formula & symmetry & case & theory & remark & result \\
\hline
isolated neutral Na–Re diatomic system & - & lowest electronic state found, the interaction energy over the bare nuclei's repulsion & scalar-relativistic r²SCAN & not checked against measurements; lacks spin-orbit coupling, which matters here & screening function at an interatomic distance of 2.6 Å -5.86e-05 \\
a-In-Ga-O (cation ratio In:Ga = 1:1) & - & O atom (bonded to 1 In and 2 Ga at 1.87 to 2.10 Å), defect-free, quenched sample 4 & LAK on r²SCAN geometries & such values missed their lab check; a learned potential made the glass & ¹⁷O NMR quadrupolar coupling parameter C_Q 5.95 MHz \\
gas-phase ion-pair formation e⁻ + (SiMe2OMe)2O → (CH3)2SiOSi(CH3)2OCH3⁺ (rearranged) + OCH3⁻ + e⁻ & - & parent molecule: 1,3-dimethoxytetramethyldisiloxane & r²SCAN-D4//ωB97X-D3(BJ) & not checked against measurements & 0 K thermochemical limit for the reaction 8.39 eV \\
the gas-phase dissociative electron attachment e⁻ + TiCl3(OH) → TiCl3⁻ + OH & - & - & PBE0-D3(BJ)//ωB97X-D3(BJ) & not checked against measurements & 0 K thermochemical limit for the reaction 2.22 eV \\
amorphous phase of In-Ga-Zn-O with 1:3:6 cation stoichiometry & - & O vacancy (charge +1; the missing O was bonded to 2 Ga and 1 Zn; nearest metals Ga at 1.6 Å, Ga at 1.8 Å, Zn at 2.5 Å, Ga at 3.4 Å and Zn at 3.5 Å) & r2SCAN & not checked against measurements; a learned potential made the glass; this form is never the stable one in HSE06 & In, Ga and H hyperfine-induced ESR width (SD of the full spectrum about its centre) 41.3 mT; rms width of the whole ESR spectrum from In, Ga and H hyperfine coupling with the dominant nucleus omitted 18.7 mT; unpaired-spin participation ratio relative to the cell size (about 150 atoms) 0.061 \\
ligand exchange [TaO(OH)₃(H₂O)₂] + C₃H₆O₃ → [Ta(C₃H₄O₃)(OH)₃(H₂O)] + 2 H₂O in water & - & ligand, in any protonation state: L-lactate & ωB97M-V/SMD//B3LYP-D4 with no outer waters & not checked against measurements, and ωB97M-V/SMD's mean absolute error on binding constants is 8.1 log units & log K at 25 °C 10.0; standard Gibbs free energy change for the reaction at 25 °C -57.0 kJ/mol \\
NH₂/NH-terminated β-Si₃N₄(0001) with 6.0 NH₂ nm⁻² and 6.0 NH nm⁻² & - & surface N atom (bonded to 2 H and Si, and to Si of the adsorbate; donating an H bond to N; level with the adsorbate-free surface's top heavy atom) beside the adsorbed product of the step N-H* + N-Si(SiCl3)Cl2* → (N)2Si(SiCl3)Cl* + HCl (earlier: Si2Cl6 binds at N-H and loses Cl as HCl; SiCl3 = trichlorosilyl), coverage 0.67 per nm² & r²SCAN ΔSCF on r²SCAN+rVV10 geometries & its lab check passed, but had no case like this; the product may have lower forms & N 1s BE (vs. E_vac of the adsorbate-free surface, one-point calibration to experiment) 402.64 eV; N 1s binding energy shift relative to the substrate peak 2.22 eV; N 1s BE shift from the substrate line (initial-state part only) 1.75 eV; final-state (screening) contribution to the N 1s binding energy shift from the substrate line 0.47 eV \\
interstitial H near the interface of HfO₂/SiO₂ on Si(001) & - & 0.2 Å into the Si from interface 1, the upper (001) face of Si against SiO2, bonded to 2 Si at charge +1, bonded to 1 Si at charge -1 & HSE06 & one site in one model; shallow levels aren't counted & stable defect charge at E_F − E_V = 0, with E_V that of Si 1 e; stable defect charge at the n-type limit of the Si gap (E_F = E_CBM) -1 e \\
cubic carbon & Fd3̄m & C vacancy in the core of an undissociated 60° dislocation, Burgers vector 1/2⟨110⟩, line along ⟨110⟩, glide plane (111), core structure: glide set, with a 5/7 ring and its core atoms paired along the line, one defect per 10.1 Å of line & r2SCAN & this method missed its lab check in Si & dislocation binding energy for a Fermi level 0.06 eV above the valence band maximum, positive if attractive 4.35 eV; dislocation binding energy for a Fermi level 3.38 eV above the valence band maximum, positive if attractive 3.61 eV \\
a free-standing (110) film of 8 cation layers cut from polar orthorhombic (Pca21) HfO2 & - & polar axis c, with 3 × (O replaced by NH) on each face per 36 Å² cell & r²SCAN+rVV10 & not checked against measurements; sensitive to the arrangement of H; the k-mesh can miss a band edge & mean electron affinity χ of the two faces, referenced to the bulk conduction band minimum 1.15 eV \\
oxygen vacancy near the a-Al₂O₃/a-InGaZnO₄ interface & - & 1.4 Å into the amorphous Al2O3 from interface 2, at a site bonded to 3 Al & HSE06 & one site in one model & net magnetic moment (spin only) in charge state +1 1 Bohr magnetons; shortest Al–Al internuclear distance across the vacancy with defect charge q = +1 2.72 Å; peak single-atom spin from Hirshfeld population analysis, on Al, in the +1 charge state 0.29 Bohr magnetons \\
amorphous phase of In-Ga-Zn-O with 1:3:2 cation stoichiometry & - & Ga atom (bonded to 4 O; 3.97 Å from the defect) at an O vacancy holding one H (charge -1; as H on metal; the missing O was bonded to 2 In, 1 Ga and 1 Zn; nearest metals In at 2.0 Å, In at 2.2 Å, Ga at 2.2 Å, Zn at 2.3 Å and Ga at 3.5 Å) & HSE06 on r²SCAN geometries & such values missed their lab check; a learned potential made the glass; metals trap two of the electrons, and in HSE06 such forms are almost never as stable as charge +1 & ⁷¹Ga quadrupolar coupling constant C_Q 16.7 MHz \\